DFT results

NbVO4(001) surface in C2/m, 6.2 Å film by PBEsol => calculated E_gap 0.00 eV
Ir2LaB2C(100) surface in I4/mmm, 3.8 Å film by vdW-DF-cx (remark: doubtful) => density of electronic states g(E) within roughly 0.2 eV on either side of the Fermi level 0.641 states/eV per atom
Cu2PtFe in I-4m2, palladium atom occupying a platinum lattice site, 1 in 8 by r2SCAN => length of lattice vector a 3.759 Å, c-axis lattice parameter 7.232 Å, average distance from the impurity site to the 12 nearest atoms 2.625 Å, lattice volume change on a per-atom basis -0.098 %
SrIn2P2 in R-3m, (11-20) surface, 6.1 Å film by PET-OMAD-S (machine-learned potential) => γ_surf 0.83 J m⁻²
Sn2Si4CGe5 in R3 by PBEsol => second-order elastic constant C33 172.2 GPa, second-order elastic constant C44 37.47 GPa, ν (Hill average) 0.266, empirical Vickers hardness estimate 6.350 GPa
RuTlCs2F6(110) surface in Fm-3m, 6.5 Å film by PBEsol => magnetic moment per atom 0.10 Bohr magnetons per atom
NiBa3N2O in P4/mmm, chlorine atom occupying an oxygen lattice site, 1 in 4 by PBEsol => substitutional energy 1.18 eV
SrAg2GaSi in I4mm by r2SCAN => incompressibility 70 GPa